DFT results

With r²SCAN, we obtain for the NbIr/AlGaN2(10-10) interface an interface energy of 1.68 J/m².
With r2SCAN+rVV10, we obtain for P6/mmm tantalum diboride (10-12) on a Fm-3m lanthanum monoselenide (100) substrate a work of separation of 2.10 J/m², a shortest distance across of 2.81 Å and a contact potential of 1.92 eV.
With r2SCAN+rVV10 with HSE06 band edges, we obtain for R-3m boron suboxide (10-11) with a P6/mmm zirconium diboride (10-11) overlayer (remark: this method failed a lab check: a barrier's change between two metals on one substrate) an electron barrier of 1.08 eV and a hole barrier of 1.72 eV.
With r2SCAN+rVV10, we obtain for P21/c lanthanum oxyorthosilicate (10-1) on a Pca21 hafnium oxide (110) substrate a work of separation of 1.85 J/m², a shortest distance across of 2.05 Å and an interface dipole of 0.05 eV.
Calculations on Ba0.5Pb0.5TiO3/KNb0.75Sb0.25O3 on SrTiO3(001) with a dielectric-dependent hybrid+SOC yield a hole barrier from the first layer into the second of 1.351 eV, a computed first layer's gap of 2.465 eV and a computed second layer's gap of 3.339 eV.
Calculations on Cmcm LaRh(010) on a Pnma distrontium germanide (001) substrate with r2SCAN+rVV10 yield a shortest distance across of 2.73 Å and an interface dipole of 0.42 eV.
Calculations on R-3c gallium oxide (10-11)/Fm-3m calcium oxide (100) with r2SCAN+rVV10 with HSE06 band edges yield a valence offset (film less substrate) of -1.35 eV and a conduction offset (film less substrate) of -2.03 eV.
With r2SCAN+rVV10, we obtain for P6222 niobium disilicide (10-11) on a R-3m potassium lutetium sulfide (0001) substrate a shortest distance across of 3.22 Å and an interface dipole of 2.80 eV.
With r2SCAN+rVV10 with HSE06 band edges, we obtain for Fm-3m KI(100) on P4/nmm WO3(001) a valence offset (film less substrate) of 1.76 eV and a conduction offset (film less substrate) of 4.81 eV.
Calculations on Pnma palladium monosilicide (011) on an I41/a barium molybdate (101) substrate with r2SCAN+rVV10 yield a shortest distance across of 1.74 Å and an interface dipole of 3.16 eV.
Calculations on F-43m TmNiSb(110) with a Fm-3m nickel(110) overlayer with r2SCAN+rVV10 with HSE06 band edges (remark: this method failed a lab check: a barrier's change between two metals on one substrate; 4f levels left out) yield an electron barrier of 0.23 eV and a hole barrier of 0.15 eV.
Calculations on Ia-3 Y2O3(110) on P63/mmc InSe(0001) with r2SCAN+rVV10 with HSE06 band edges yield a valence offset (film less substrate) of -0.60 eV and a conduction offset (film less substrate) of 3.95 eV.